DFT results

HSEsol predicts that Ag₂CuInS₄ (I4̄, No. 82) has a calculated band gap of 0.0 eV.
HSE06 gives the TiV₂C₂ (010) surface (Immm, No. 71) (6.0 Å slab) a calculated band gap of 0.0 eV.